Mg4Au2Ga5 (P2/m, #10) was studied in DFT (r2SCAN), where its bulk modulus B equals 67 GPa.

Sr2IrIn (Amm2, #38) was studied in DFT (r2SCAN), where its mean net atomic charge of Sr from Bader analysis equals 1.30 e, its mean net atomic charge of Ir from Bader analysis equals -1.89 e and its mean net atomic charge of In from Bader analysis equals -0.71 e.

C9H16B10O (P-1, #2) was studied in r2SCAN + spin-orbit coupling, where its spin splitting of the valence band equals 0.00 meV, its spin-splitting parameter α of the valence band equals 0.00 eV Å, its SOC-induced conduction-band spin splitting equals 0.00 meV and its spin-splitting coefficient α for conduction electrons equals 0.00 eV Å.

Within DFT (r2SCAN), Sc4Pd5Cu (P4/mmm, #123) is found to have a Re(ε) at 633 nm of -3.4 and an imaginary part of the dielectric function at 633 nm of 9.3.

Within DFT (r2SCAN), Y5Ni2Ge (I4/mcm, #140) is found to have an atomic volume of 23 Å^3/atom.

Gd2AuAl6Si4 (R-3m) was studied in DFT (r2SCAN), where its unscreened Drude plasma energy equals 3.96 eV, its lowest bare plasma energy over all polarisations equals 1.50 eV, its lowest bulk plasmon energy equals 15.54 eV, its fraction of incident sunlight absorbed by an opaque specimen equals 49 %, its VLT (10 nm film) equals 24 % and its width of the hyperbolic frequency range equals 0.25 eV.

Rb3NaZn2H8 (P-3m1, #164) was studied in DFT (r2SCAN), where its atomic volume equals 17 Å^3/atom.

MgAu14Sn (Amm2, #38) was studied in DFT (r2SCAN), where its Au 5d PDOS at E_F (states/eV/Au atom) equals 0.090, its Sn 5s PDOS at E_F (states/eV/Sn atom) equals 0.11 and its Sn 5p PDOS at E_F (states/eV/Sn atom) equals 0.49.

Hf2Ta2Ru (I4/mmm, #139) was studied in DFT (r2SCAN), where its electronic DOS at the Fermi energy equals 1.05 per eV per atom.

Tl3Pr2DyTe6 (C2/m, #12) was studied in r2SCAN+rVV10, where its conduction-band effective mass equals 0.62 m_e.

V2WCr6 (R-3) was studied in DFT (r2SCAN), where its EFG V_zz (Cr) equals -0.59 ×10²¹ V/m², its chromium electric field gradient (EFG) asymmetry parameter equals 0.51, its magnitude of the Cr quadrupole coupling constant equals 2.15 MHz and its max. NQR freq. (Cr) equals 1.12 MHz.

Within DFT (r2SCAN), YSc2HfAs4 (P2/m, #10) is found to have a reflectance at 450 nm of 41 %, a reflectance at 550 nm of 40 %, a reflectance at 633 nm of 37 % and a reflectance at 650 nm of 36 %.

Sr2Fe2Si2C (C2/m) was studied in DFT (r2SCAN), where its maximum sphere-projected spin moment equals 1.26 μB.

Cu2ZnSiSe3S (Cm) was studied in hybrid DFT (HSE06), where its theoretical energy gap equals 1.8 eV.

Within DFT (r2SCAN), Ca5Al2Sb (I4/mcm, #140) is found to have an ω_p of 1.67 eV, a square root of the mean-square Fermi velocity of 2.57 ×10⁵ m/s, a ρλ of 50.3 ×10⁻¹⁶ Ω m², a min. plasma freq. of 1.65 eV, an ω_p,max of 1.70 eV and a ρ × λ (best axis) of 50.1 ×10⁻¹⁶ Ω m².

Within DFT (r2SCAN), Y5Co2Ag (I4/mcm, #140) is found to have a ΔE_f of -0.1 eV/atom.